Computed values

* initially pristine α-Al<sub>2</sub>O<sub>3</sub>(0001) with HF adsorbed at 2.9 nm⁻², removal of one surface atom as H2O(g), cell area 1.37 nm²: RPBE//r2SCAN+rVV10 (remark: not checked against measurements; an upper bound) ΔE<sub>removal</sub> at the most favorable site found, with any ligands drawn from the surface 1.51 eV
* Si(100)-(2×1), with one H on each dimer atom, after adsorbing 1.7 HF per nm², removal of one surface atom as SiF2(g), 1.18 nm² cell: HSE06//r2SCAN+rVV10 (remark: not checked against measurements; a rebuilt layer, which a real surface needn't reach; an upper bound) ΔE<sub>removal</sub> at the most favorable site found, with any ligands drawn from the surface 3.21 eV
* pristine rutile TiO<sub>2</sub>(110) after adsorption of 5.2 HF/nm², removal of one surface atom as TiF4(g), cell area 1.15 nm²: RPBE//r2SCAN+rVV10 (remark: not checked against measurements; a rebuilt layer, which a real surface needn't reach; an upper bound; sensitive to the slab's thickness) ΔE<sub>removal</sub> at the most favorable site found, with any ligands drawn from the surface 2.19 eV
* initially bare cubic TaN(100), after replacing 7.8 N per nm² by O, removal of one surface atom as TaO2(g), cell area 0.77 nm²: rev-vdW-DF2//r2SCAN+rVV10 (remark: not checked against measurements; a rebuilt layer, which a real surface needn't reach; an upper bound; the starting surface has a lower form) ΔE<sub>removal</sub> at the most favorable site found, with any ligands drawn from the surface 9.01 eV
* bare buckled-dimer Ge(100), p(2×2) cell, following HF adsorption to 0.8 × 10¹⁴ molecules cm⁻², removal of one surface atom as GeF(g), cell area 1.28 nm²: RPBE//r2SCAN+rVV10 (remark: not checked against measurements; an upper bound) ΔE<sub>removal</sub> at the most favorable site found, with any ligands drawn from the surface 3.41 eV
* rearranged variant of OH/a-InGaZnO<sub>4</sub> after 1.7 F-for-OH substitutions per nm², removal of one surface atom as ZnF2(g), cell area 1.16 nm²: HSE06//r2SCAN+rVV10 (remark: not checked against measurements; an upper bound; one patch of a glass that a learned potential made) ΔE<sub>removal</sub> at the most favorable site found, with any ligands drawn from the surface 4.26 eV
* OH-covered bixbyite-type In<sub>2</sub>O<sub>3</sub>(111) with 3.4 nm⁻² bridge-bonded OH, after one-for-one F-for-OH exchange of 2.3 OH nm⁻², removal of one surface atom as InF3(g), cell area 1.78 nm²: r2SCAN+rVV10 (remark: not checked against measurements; an upper bound) ΔE<sub>removal</sub> at the most favorable site found, with any ligands drawn from the surface 8.96 eV
* AlN(10-10), with one F on each top Al and one H on each top N, after replacing 2.2 N per nm² by 3 F each, removal of one surface atom as AlF3(g), cell area 0.93 nm²: RPBE//r2SCAN+rVV10 (remark: not checked against measurements; a rebuilt layer, which a real surface needn't reach; an upper bound) ΔE<sub>removal</sub> at the most favorable site found, with any ligands drawn from the surface 0.92 eV
* Cu(110) surface carrying 16.7 adsorbed fluorine atoms per nm², with no termination before adsorption, removal of one surface atom as CuF(g), cell area 0.72 nm²: r2SCAN+rVV10 (remark: not checked against measurements; a rebuilt layer, which a real surface needn't reach; an upper bound) ΔE<sub>removal</sub> at the most favorable site found, with any ligands drawn from the surface 3.77 eV
* initially bare (100) surface of MgO after replacing 8.5 O per nm² with 2 F each, removal of one surface atom as MgF2(g), cell area 1.41 nm²: rev-vdW-DF2//r2SCAN+rVV10 (remark: not checked against measurements; a rebuilt layer, which a real surface needn't reach; an upper bound) ΔE<sub>removal</sub> at the most favorable site found, with any ligands drawn from the surface 4.38 eV
* Mo(100) surface carrying 1.3 adsorbed chlorine atoms per nm², with no termination before adsorption, removal of one surface atom as Mo(g), cell area 0.79 nm²: r2SCAN+rVV10 (remark: not checked against measurements; a rebuilt layer, which a real surface needn't reach; an upper bound; r2SCAN+rVV10's magnetism here may be an artefact) ΔE<sub>removal</sub> at the most favorable site found, with any ligands drawn from the surface 6.37 eV
* Ru(10-10) surface carrying 8.7 adsorbed oxygen atoms per nm², with no termination before adsorption, removal of one surface atom as Ru(g), cell area 0.92 nm²: rev-vdW-DF2//r2SCAN+rVV10 (remark: not checked against measurements; an upper bound; r2SCAN+rVV10's magnetism here may be an artefact) ΔE<sub>removal</sub> at the most favorable site found, with any ligands drawn from the surface 8.41 eV
* initially bare (10-10)-oriented GaN after a surface uptake of 4.1 × 10¹⁴ HCl/cm², removal of one surface atom as GaCl3(g), cell area 0.99 nm²: rev-vdW-DF2//r2SCAN+rVV10 (remark: not checked against measurements; an upper bound) ΔE<sub>removal</sub> at the most favorable site found, with any ligands drawn from the surface 6.11 eV
* F-adsorbed NiAl(110) (θ = 17.3 F/nm², initially adsorbate-free surface), removal of one surface atom as NiF2(g), cell area 0.92 nm²: RPBE//r2SCAN+rVV10 (remark: not checked against measurements; a rebuilt layer, which a real surface needn't reach; an upper bound) ΔE<sub>removal</sub> at the most favorable site found, with any ligands drawn from the surface 4.74 eV
* initially bare Si0.5Ge0.5(100), with buckled dimers (p(2×2)), after adsorbing 16.3 F per nm², removal of one surface atom as GeF4(g), cell area 1.23 nm²: RPBE//r2SCAN+rVV10 (remark: not checked against measurements; a rebuilt layer, which a real surface needn't reach; an upper bound; one random arrangement of the alloy) ΔE<sub>removal</sub> at the most favorable site found, with any ligands drawn from the surface 3.51 eV
* initially clean w-ZnO(10-10) after exchanging 1.5 O per nm² for 2 Br each, removal of one surface atom as ZnBr2(g), cell area 1.34 nm²: HSE06//r2SCAN+rVV10 (remark: not checked against measurements; an upper bound) ΔE<sub>removal</sub> at the most favorable site found, with any ligands drawn from the surface 2.86 eV